DFT results

- lanthanum ruthenium tin silicide LaRuSnSi in P21/m, no. 11, constrained to the LaRuGeSi lattice: r²SCAN bulk elastic modulus 165 GPa
- La4AsSe2S in Fmmm, no. 69: SevenNet-l3i5 (machine-learned potential) bulk elastic modulus 71 GPa
- W2SSe3 in P3m1: rev-vdW-DF2 bulk elastic modulus 53 GPa
- Nb2Fe7 intermetallic in Fmmm, no. 69: PET-OMat-S (machine-learned potential) bulk elastic modulus 153 GPa
- RbRhS2 in R3m: BEEF-vdW bulk elastic modulus 60 GPa
- Ag4SiGeS6 in P1: PET-OMat-S (machine-learned potential) bulk elastic modulus 50 GPa
- Fe3In intermetallic in P63/mmc, no. 194: SevenNet-0 (machine-learned potential) bulk elastic modulus 98 GPa
- Co3Cu intermetallic in Pmmn, no. 59: SevenNet-l3i5 (machine-learned potential) bulk elastic modulus 228 GPa